Compound, Symmetry, System, Functional, Remark, Result
SnGa2MgN4, No. 25, -, PBEsol+D3, doubtful, harmonic mean of the directional hole effective masses 1.145 mₑ
NaHS (sodium hydrogen sulfide), No. 11, keeping the NaHSe lattice, PET-OMat-S (machine-learned potential), without LO-TO splitting, ω_max(Γ) 2570 cm-1
ZnAg2GeSeTe3, No. 8, -, AM05, -, computed electronic band gap 0.00 eV
Al2Se2Te, No. 109, -, PET-OMAD-S (machine-learned potential), -, heat of formation -0.68 eV atom⁻¹
ordered HgS0.8Te0.2, No. 160, -, r2SCAN, -, volume 27.8 Å³/atom
FeCr3Mo2, No. 166, "+3% strain along [11-20], no Poisson relaxation", PET-OMat-S (machine-learned potential), -, "strain-induced change in total energy 11.00 meV atom⁻¹; σ (uniaxial, tension positive) 8.725 GPa"
Al2Li2SeTe3, No. 5, -, MS2, doubtful: it includes the strain energy of another functional's geometry, heat of formation -0.88 eV atom⁻¹
Cr3Si-type SnMo3, -, (110) plane strained biaxially by +1.6%, PET-MAD-S 1.6 (machine-learned potential), without LO-TO splitting, ω_max(Γ) 231 cm-1
AlGa2N3, No. 119, P = 2.5 GPa, r2SCAN, -, softest optical mode frequency at q = 0 (negative if unstable) 186.3 cm-1; average lattice thermal conductivity at room temperature 134.1 W/(m·K); basal-plane (⊥ c) lattice thermal conductivity at room temperature 152.1 W/(m·K); isotropic average of the lattice thermal conductivity tensor at room temperature in the absence of isotopic disorder 148.6 W/(m·K)
CaNaP, No. 216, -, PBEsol, -, computed electronic band gap 1.83 eV
Ru2HfB2, No. 139, -, MACE-MPA-0 (machine-learned potential), -, volume 12.0 Å³/atom
PdAu5, Cmmm, -, vdW-DF3-opt2, -, volume 17.0 Å³/atom